DFT results

We ran HSE06 hybrid DFT on Ta3MoN2 in P3m1 and found that its E<sub>f</sub> is -0.68 eV/atom.
When GdO<sub>2</sub> in No. 225 is calculated with DFT (PBEsol), the mean atomic volume is 13.0 Å³/atom.
We ran PET-OMat-S (machine-learned potential) on Pt<sub>3</sub>Ir<sub>2</sub>Co<sub>5</sub> in No. 156 (remark: without LO-TO splitting) and found that its highest-frequency Γ mode without LO–TO splitting is 281 cm^-1.
We ran DFT-LDA on SO2 in Aea2 (at 3 GPa) and found that its hole effective mass (harmonic mean over directions) is 1.305 m₀.
We ran DFT (PBEsol) on In<sub>3</sub>AlN<sub>2</sub>As<sub>2</sub> in No. 6 (in the unit cell of Ga<sub>3</sub>AlN<sub>2</sub>As<sub>2</sub>) and found that its calculated band gap E<sub>g</sub> is 0.00 eV.
When Pt<sub>4</sub>MgGa<sub>5</sub> in No. 8 (under uniaxial strain of -1% in the [001] direction) is calculated with r2SCAN meta-GGA, the largest Pt–ligand distance in the first coordination shell is 3.067 Å and the mean ε<sub>trans</sub> is 0.368 %.
When an atomically thin sheet of Hg<sub>6</sub>TeS<sub>3</sub>Se<sub>2</sub> is calculated with HSE06@PBE (remark: doubtful), the ionization energy is 5.63 eV.
We ran DFT-LDA on GaAl<sub>3</sub>P<sub>3</sub>As in No. 160 and found that its hole effective mass (harmonic mean over directions) is 0.285 m₀, its isotropic shear modulus μ (Hill approximation) is 48.91 GPa, its Hill-averaged Young's modulus is 123.1 GPa, its stiffness matrix element C11 is 159.3 GPa and its stiffness matrix element C12 is 52.78 GPa.
We ran r2SCAN meta-GGA on HfNiGeSi in No. 129 and found that its E<sub>f</sub> is -0.61 eV/atom.
We ran DFT (PBEsol) on Hg<sub>2</sub>SiTe<sub>4</sub> in No. 39 and found that its mean atomic volume is 31.4 Å³/atom.
We ran r2SCAN meta-GGA on V<sub>2</sub>O<sub>5</sub> in No. 55 (shear strain of +4.5% between the [010] and [001] directions) and found that its energy relative to the unstrained structure is 3.208 meV/atom and its shearing stress is 1.716 GPa.
When CdCu<sub>7</sub>O<sub>8</sub> in No. 156 is calculated with r2SCAN meta-GGA, the calculated band gap E<sub>g</sub> is 0.00 eV.
When A15 Mo<sub>3</sub>Al ((111) biaxial strain, ε = +1.5%) is calculated with CHGNet 0.3.0 (machine-learned potential), the energy relative to the unstrained structure is 3.269 meV/atom and the mean in-plane stress σ<sub>∥</sub> (positive = tensile) is 2.144 GPa.
We ran DFT (PBEsol) on FePdS2 in P-6m2 and found that its density of states within about 0.2 eV of the Fermi energy is 0.851 states/eV per atom, its mean Fermi speed is 2.500 10⁵ m/s, its spin polarization near E<sub>F</sub> is -25.12 %, its largest on-site spin moment is 1.057 μ_B, its MAE per atom (> 0 for easy axis) is -0.066 meV/atom and its uniaxial magnetocrystalline anisotropy constant K<sub>u</sub> (positive for easy axis) is -0.718 MJ/m³.
We ran SevenNet-l3i5 (machine-learned potential) on InGaMgO<sub>4</sub> in No. 160 and found that its E<sub>f</sub> is -2.01 eV/atom.
We ran r2SCAN meta-GGA on Sn<sub>4</sub>Se<sub>5</sub> in No. 87 and found that its unit-cell parameter a is 9.205 Å, its c-axis length is 5.852 Å, its ρ is 5.824 g/cm^3, its average distance from each atom to its closest neighbor is 2.807 Å, its d<sub>min</sub>(Sn–first shell) is 2.803 Å and its largest Sn–ligand distance in the first coordination shell is 3.000 Å.
When InBi in P4/nmm (+3% biaxial strain in the (100) plane) is calculated with MACE-MPA-0 (machine-learned potential), the energy relative to the unstrained structure is 4.704 meV/atom and the mean in-plane stress σ<sub>∥</sub> (positive = tensile) is 0.778 GPa.
We ran HSE06 hybrid DFT on Cs<sub>3</sub>Rb<sub>3</sub>Bi<sub>2</sub> in No. 156 ((0001) biaxial strain, ε = -0.8%) and found that its strain along the (0001) plane normal is 0.310 %.
We ran r2SCAN meta-GGA on AgIn5 in Cmmm and found that its mean atomic volume is 24.3 Å³/atom.
We ran SevenNet-l3i5 (machine-learned potential) on Zn<sub>2</sub>SnHfO<sub>6</sub> in No. 146 and found that its stiffness matrix element C44 is 65.77 GPa, its VRH Poisson's ratio is 0.313, its longitudinal wave speed c<sub>L</sub> in a polycrystal is 5.904 km s⁻¹, its isotropic aggregate V<sub>S</sub> is 3.079 km s⁻¹ and its Θ<sub>D</sub> (elastic) is 450.2 K.
When In<sub>3</sub>GaTe<sub>3</sub>Se in No. 8 is calculated with r2SCAN meta-GGA, the density of states within about 0.2 eV of the Fermi energy is 0.397 states/eV per atom.
When NaCaP in No. 216 is calculated with PET-MAD-S 1.6 (machine-learned potential), the isotropic shear modulus μ (Hill approximation) is 27.22 GPa, the Hill-averaged Young's modulus is 66.45 GPa, the stiffness matrix element C11 is 83.39 GPa, the stiffness matrix element C12 is 17.82 GPa, the stiffness matrix element C44 is 24.03 GPa and the VRH Poisson's ratio is 0.221.
When SrCaPtCuAl<sub>4</sub> in No. 5 (atomic ordering with C2 symmetry) is calculated with DFT (PBEsol), the density of states within about 0.4 eV of the Fermi energy is 0.424 states/eV per atom and the configurational energy (Amm2 ordering taken as zero) is 3.061 meV/atom.
When CsH<sub>3</sub>Cd<sub>2</sub>S<sub>2</sub>O<sub>10</sub> in No. 12 is calculated with DFT (PBEsol), the ρ is 4.242 g/cm^3, the average distance from each atom to its closest neighbor is 1.526 Å, the unit-cell parameter a is 9.356 Å, the lattice constant b is 6.983 Å, the c-axis length is 7.617 Å and the angle β between the conventional lattice vectors a and c is 113.0 degrees.
When SiGeS<sub>4</sub> in No. 82 ((100) biaxial strain, ε = -3%) is calculated with MS1, the electron band mass is 0.90 m₀.
When VMoNi8 in Pmmm is calculated with r2SCAN meta-GGA, the ρ is 9.163 g/cm^3, the average distance from each atom to its closest neighbor is 2.455 Å, the unit-cell parameter a is 2.518 Å, the lattice constant b is 3.554 Å, the c-axis length is 12.48 Å and the average distance from the Mo site to its 12 nearest neighbors is 2.547 Å.
When Hf5MoCo4 in P4/mmm is calculated with PBEsol+DMFT, the calculated band gap E<sub>g</sub> is 0.00 eV.
We ran DFT (PBEsol) on RbY<sub>2</sub>TlSe<sub>4</sub> in No. 187 ((11-20) biaxial strain, ε = +2%) and found that its hole effective mass (harmonic mean over directions) is 0.569 m₀, its energy relative to the unstrained structure is 5.557 meV/atom and its mean in-plane stress σ<sub>∥</sub> (positive = tensile) is 1.558 GPa.
We ran SevenNet-0 (machine-learned potential) on RbLiCoSe2 in I-4m2 (remark: not the ground state) and found that its stiffness matrix element C44 is 8.71 GPa, its VRH Poisson's ratio is 0.284, its longitudinal wave speed c<sub>L</sub> in a polycrystal is 2.862 km s⁻¹, its isotropic aggregate V<sub>S</sub> is 1.572 km s⁻¹ and its Θ<sub>D</sub> (elastic) is 181.3 K.
We ran PET-OMAD-S+D3(BJ) (machine-learned potential) on Ga<sub>2</sub>SeS in No. 187 and found that its E<sub>f</sub> is -0.62 eV/atom.
When LiZrNiIn in No. 129 is calculated with vdW-DF, the mean atomic volume is 18.2 Å³/atom.
We ran OFR2 on InGaAsSb in P4/mmm and found that its mean atomic volume is 23.1 Å³/atom.